Simulation summary

| formula | symmetry | system | method | remark | E_vac − E_CBM [eV] |
|---|---|---|---|---|---|
| tetragonal Cd2Hg2ZnSe5 | I-4m2, No. 119 | (100) surface, 8.5 Å thick | DFT (r2SCAN) | - | 4.50 |
| monoclinic InGaNAs | Cm, No. 8 | (010) surface, 3.7 Å thick | DFT (r2SCAN) | - | 3.63 |
| trigonal Y2CF2 | P-3m1, No. 164 | (11-20) surface, 9.1 Å thick | DFT-PBEsol | - | 2.12 |
| La2FePdO6 | R-3 | (11-20) surface, 11.3 Å film | DFT-PBEsol | not the ground state | 4.87 |
| InSe3 | P1 | sheet, 1 layer | rVV10 | - | 4.52 |
| monoclinic Na2CN2 (disodium cyanamide) | C2/m, No. 12 | (010) surface, 19.8 Å thick | DFT (r2SCAN) | - | 1.04 |
| SnAt2 | - | indium substituting for tin in a sheet, 1 of 12 replaced | SOGGA | - | 4.69 |
| monoclinic Hf2S3Te | C2/m, No. 12 | isolated sheet, layer count 2 | DFT (r2SCAN) | - | 4.94 |
| monoclinic W2S3Te | Cm, No. 8 | isolated sheet, layer count 3 | DFT (LDA) | doubtful | 5.91 |
| monoclinic Ti3Se4 | C2/m, No. 12 | (010) surface, 3.5 Å thick | hybrid DFT (HSE06) | doubtful | 4.51 |
| orthorhombic PbO (lead(II) oxide) | P2_12_12_1, No. 19 | (001) surface, 13.0 Å thick | DFT (LDA) | - | 3.15 |
| tetragonal SrCaCr2O8 | I-4m2, No. 119 | (100) surface, 3.7 Å thick | DFT (r2SCAN) | - | 4.19 |
| Sb6STe8 | Cm | sheet, 1 layer | r2SCAN+D3(BJ) | doubtful | 4.35 |
| trigonal CaSn2Te3 | P-3m1, No. 164 | (11-20) surface, 8.9 Å thick | SOGGA | - | 3.37 |
| rhombohedral GaAl2B2As5 | R3m, No. 160 | (11-20) surface, 3.8 Å thick | rMS-RPBEl | - | 4.05 |
| InBP2 | P3m1 | (11-20) surface, 5.4 Å film | r2SCAN+SOC | - | 4.70 |
| monoclinic Pb2Ti3O8 | C2/m, No. 12 | (110) surface, 16.0 Å thick | DFT-PBEsol | - | 3.28 |
| SnZnSSe | - | isolated sheet | HSE12s | doubtful | 3.71 |
| orthorhombic ErSeI | Pmmn, No. 59 | isolated sheet, 1L | HSE06+D3(BJ) | not the ground state | 3.84 |
| Bi2SSe2 | Pnma | (001) surface, 5.8 Å film | HISS | - | 4.39 |
| 2H delafossite YCuO2 | - | (11-20) surface, 3.5 Å thick | DFT (r2SCAN) | - | 2.15 |
| trigonal SrMg2P2 | P-3m1, No. 164 | (11-20) surface, 8.6 Å thick | hybrid DFT (HSE06) | - | 2.44 |
| trigonal potassium hexahydridosilicate | - | (11-20) surface, 10.6 Å thick | MS1 | - | 1.91 |
| monoclinic Pb6S5Te | C2/m, No. 12 | (010) surface, 12.8 Å thick | AM05 | - | 3.19 |